DFT results

r2SCAN gives the (0001) ESF in aluminium nitride (AlN) (P6₃mc, No. 186) (remark: not checked against measurements) a fault energy per unit area of 318 mJ/m² and an unrelaxed fault energy of 339 mJ/m².
r2SCAN+rVV10 predicts that wurtzite AlN with Ca on 16.7% of the cation sites and Si on 16.7% of the cation sites ((0001) film at 0% biaxial strain, one quasi-random Al32Ca8Si8N48 cell) has a mean Z* of N normal to the c axis of -2.61 e and a mean BEC of N along c of -2.70 e.
HSE06 gives tetragonal (P42/nmc) Hf0.5Zr0.5O2 with Ca on 3.12% of the cation sites and compensating vacancies on 1.56% of the O sites (stress-free, one quasi-random Zr16Hf15CaO63 cell) (remark: not checked against measurements) an average ion-clamped dielectric constant ε_∞ of 4.54.
RPBE gives CF adsorbed on a bare CoSi₂(111) slab with a Si-Co-Si surface trilayer (not dissociated, surface concentration 0.91E14 cm-2) (remark: at best metastable, as a reacted form is lower in r2SCAN+rVV10; a bond of the surface opens) a d_min(C_ads-Si_surf) of 2.00 Å.
scalar-relativistic r2SCAN predicts that a single gas-phase pair of neutral N and Nb atoms (lowest electronic state found, head-on collision, vs. center-of-mass energy) (remark: not checked against measurements) has a closest-approach distance at 1000 eV of 0.4176 Å and a closest-approach distance at 3000 eV of 0.2702 Å.
r2SCAN+rVV10 gives TiO₂ in the rutile structure with Er on 1 of the Ti sites and H on 1 of the interstitial sites in 8 formula units (most stable configuration found, cell and ions fully relaxed, P1 symmetry, ideal rutile axes (a ≤ b)) (remark: this method missed its lab check; the cell is polar, so this may be a frozen ferroelectric's response; undoped rutile TiO2 comes out much too soft) an ω_soft (E ∥ a) of 176 cm^-1, a soft phonon frequency for polarization along b of 176 cm^-1, a soft-mode wavenumber along c of 104 cm^-1, a relative contribution of the soft mode to the lattice dielectric constant along a of 0.62, a relative contribution of the soft mode to the lattice dielectric constant along b of 0.58 and a fractional soft-mode contribution to ε_ion along c of 0.24.
r2SCAN-D4//ωB97X-D3(BJ) gives the reaction Mn(OH)(CO)₃(g) + e⁻ → Mn(CO)₃⁺(g) + OH(g) + 2e⁻ (remark: not checked against measurements) a 0 K thermochemical threshold energy of 11.70 eV.
HSE06 (partly with r2SCAN force constants) + T-matrix and Boltzmann transport predicts that an erbium-for-silicon substitution in zinc-blende Ge₀.₅Si₀.₅ (F-43m, No. 216) (ordered approximant, charge state q = +1, with Er off-centering, 1 x 10^20 defects per cm³, electron–phonon scattering not included) (remark: the same calculation in r2SCAN missed its lab check on dopants that give free carriers; rough, as its electronic state depends on the k-points; the real, disordered material conducts heat much less well) has an average inverse phonon lifetime due to defects at 0.5 THz of 0.13 ns⁻¹, an average inverse phonon lifetime due to defects at 1 THz of 6.6 ns⁻¹, an average inverse phonon lifetime due to defects at 1.5 THz of 66 ns⁻¹, an average inverse phonon lifetime due to defects at 2 THz of 62 ns⁻¹, an average inverse phonon lifetime due to defects at 3 THz of 150 ns⁻¹ and an average inverse phonon lifetime due to defects at 4 THz of 120 ns⁻¹.
HSE06 ΔSCF on r2SCAN+rVV10 geometries predicts that a surface O atom (bonded to 2 Zr, and to Si of the adsorbate; 0.2 Å above the adsorbate-free surface's top heavy atom) beside reacted SiCl4 (split into Cl3Si (on O and Zr) and Cl (on Zr)) on pristine (-111) facet of m-ZrO₂ (adsorbed at a surface density of 0.75 × 10¹⁴ per cm²) (remark: its lab check passed, but had no case like this; other products may be lower) has an O 1s core ionization energy (relative to the vacuum level of the surface with no adsorbate, calibrated using one experimental peak) of 536.73 eV and a XPS chemical shift of O 1s from the substrate component of 1.55 eV.
HSE06 gives Li on Zn's site next to a vacancy of In in InGaZnO4 (P2/m) (with its cations ordered, on the In site with 6 O neighbours at a mean 2.19 Å, net spin 2 μB at charge 0 and 1 μB at charge -1) (remark: the same atoms are lower as another defect; such barriers missed their lab check, and real ones can be far lower) a ΔE_b for electron capture, q = 0 (classical, from potential energy curves along the configuration coordinate) of 0.12 eV.
DD-PBE0 predicts that the molecular O₂ interstitial defect in amorphous GaZnO (Ga/Zn = 1/5) (site by a void, relaxed structure for q = 0: triplet O₂, r(O–Zn) = 2.38 Å at one end, no O–metal bond at the other) (remark: a learned potential made the glass; not checked against measurements, and a related check on crystals missed; one site in one model; includes a lasting rearrangement of the glass) has a defect correlation energy U_eff of 0.56 eV.
PBEsol ΔSCF on r2SCAN+rVV10 geometries gives a surface O atom (bonded to H and Si, and to Hf of the adsorbate; 0.2 Å below the adsorbate-free surface's top heavy atom) beside intact adsorbed HfF4 on dried a-SiO₂ slab with a free OH coverage of 1.4 nm⁻² and strained Si exposed at the surface (adsorbed at a surface density of 0.69 × 10¹⁴ per cm²) (remark: its lab check passed, but had no case like this; one small patch, and a learned potential made the glass; the surface is metastable, as it has a lower form; partly dissociated, with a bond stretched by over 18%; at best metastable, as a reacted form is lower) an O 1s core ionization energy (relative to the vacuum level of the surface with no adsorbate, calibrated using one experimental peak) of 539.70 eV and a XPS chemical shift of O 1s from the substrate component of 1.53 eV.
r2SCAN molecular dynamics predicts that one impact of a neutral 25 eV Cl atom on bare W(110) slab (incidence: normal, aim offset: 0.1 Å from the highest W, impact parameters: 0.10 Å (W, top) and 1.48 Å (W, 2.1 Å below top), slab: 0 K, depth origin: highest host atom (negative = above)) (remark: one trajectory, not a mean) has a projectile–nearest-atom separation at 34.3 fs of 2.86 Å and a projectile–nearest-atom separation at 41.3 fs of 3.71 Å.
r2SCAN+rVV10 gives a free-standing (110)-oriented film of polar orthorhombic HfO₂ (Pmn21, 5 cation layers thick) (indices based on a 3.4 × 5.1 × 3.8 Å unit cell, +3% in-plane biaxial strain, no adsorbates) (remark: the same calculation in HSE06 missed its lab check; the k-mesh can miss a band edge) an IP (bulk VBM, average of both sides) of 7.25 eV.
HSE06 (partly with r2SCAN force constants) + T-matrix and Boltzmann transport predicts that a germanium-for-aluminum substitution in α-aluminum(III) oxide (R-3c, No. 167) (q = -3, Ge displaced from the lattice site, without electron-phonon scattering, isotropic average) (remark: the same calculation in r2SCAN missed its lab check on dopants that give free carriers; the defect's scattering is probably a little low; may not be converged in the phonon mesh) has a threshold defect concentration (10% decrease in lattice thermal conductivity κ_lat, 300 K) of 9.9e+18 cm^-3 and a threshold defect concentration (50% decrease in lattice thermal conductivity κ_lat, 300 K) of 1.6e+20 cm^-3.
RPBE on r2SCAN+rVV10 geometries predicts that Ru adatom on free-standing graphene with a divacancy (remark: not checked against measurements; leaving the opening costs more) has a through-sheet diffusion barrier from where the atom lands of 1.66 eV.
B2GP-PLYP-D3(BJ)//ωB97X-D3(BJ) predicts that gaseous ZrCl(OH)2 (name: chlorodihydroxozirconium) (remark: not checked against measurements) has an IE_v of 7.07 eV, an adiabatic ionization energy of 6.88 eV, a vertical first electron affinity of 0.51 eV, an AEA of 0.63 eV and a negative-ion vertical detachment energy of 1.11 eV.
r2SCAN+rVV10 predicts that a free-standing Hf₀.₅Zr₀.₅O₂ slab (parent phase: monoclinic P21/c, orientation: (-101), cation layers: 8) (Hf and Zr on alternate atomic planes, top and bottom surfaces each with 2 × (2 F in place of one O) per 35 Å² cell) (remark: not checked against measurements) has a bond length averaged over surface fluorine atoms attached to 1 cation of 1.90 Å, an average Bader charge of surface F bonded to 1 cation of -0.68 e, an average metal–fluorine bond distance for surface F bonded to 2 cations of 2.09 Å, a mean net Bader charge of surface F coordinated to 2 metal atoms of -0.73 e, an average metal–fluorine bond distance for surface F bonded to 3 cations of 2.25 Å and a mean net Bader charge of surface F coordinated to 3 metal atoms of -0.78 e.
PBEsol predicts that cobalt vacancy (V(Co)) diffusion in fcc cobalt metal (path: a nearest-neighbour hop) (remark: the same calculation in RPBE missed its lab check) has a lowest eigenvalue of the saddle-point elastic dipole tensor relative to the orientation-averaged ground state (positive for lattice expansion) of -1.6 eV, a ΔP_2 (ΔP_1 ≤ ΔP_2 ≤ ΔP_3), principal values of the saddle-point elastic dipole minus the orientation-averaged ground-state dipole, positive = expansive of 0.6 eV and a largest eigenvalue of ΔP_ij = P_ij(saddle) − ⟨P_ij(ground state)⟩ averaged over orientations (positive for lattice expansion) of 7.4 eV.
r2SCAN on HSE06 geometries predicts that Cl on C's site next to interstitial O in 4H-SiC (P63mc) (4H polytype, charge 0, spin 1/2, on the quasi-cubic site of C, about Cs symmetry, nucleus: Si with 4 C at 1.90 to 1.91 Å, 3.38 Å from the atom with the most spin) (remark: the isotropic part lacks core polarization) has a Fermi-contact hyperfine coupling a for silicon-29 of -55.8 MHz and an anisotropic part b of the silicon-29 hyperfine interaction (where A∥ = a + 2b) of -2.35 MHz.
ωB97M-V/SMD//B3LYP-D4 predicts that the aqueous cleavage of the Si-N bond of Si(SiH3)(NH2)2-NHSiH3 (a cluster model of silicon-rich nitride) by water (helped by H3PO4) (3 added explicit waters, c(etchant) = 1 mol/L, associative path instead of the lowest path located) (remark: this method missed its lab check; ωB97M-V's Si-N barriers are far below those from measured etch rates) has a ΔG‡ at 25 °C (maximum rise in G from the reactants or any prior minimum) of 66.0 kJ mol⁻¹.
r2SCAN+rVV10 gives Gd-substituted polar orthorhombic HfO₂ with Gd on 6.25% of cation sites and 1.56% of the O sites vacant to compensate it ((001) film, equibiaxial strain +1%, one SQS realization, cell contents Hf₃₀Gd₂O₆₃) a mean q_B(Gd) of 2.20 e, a mean q_B(Hf) of 2.73 e and a mean q_B(O) of -1.37 e.
vdW-DF2 gives HF adsorbed on Ir(111)-(2×2)-O with 0.25 ML O in fcc hollows (coverage 0.98 per nm², reacted: split into F (on Ir) and H (on O), 1 F-H bond opened) (remark: not checked against measurements; other products may be lower) a reactive chemisorption energy, gas-phase reference (negative = exothermic) of -0.25 eV.
HSE06 on r2SCAN+rVV10 geometries predicts that polar orthorhombic HfO₂ containing Sn on 6.25% of cation sites and uncompensated V_O on 3.12% of O sites (zero stress, single Hf₃₀Sn₂O₆₂ SQS, homogeneous polarization switching via Pbcm, O ions crossing the cation planes) has a calculated band gap E_g (at the transition state) of 3.89 eV.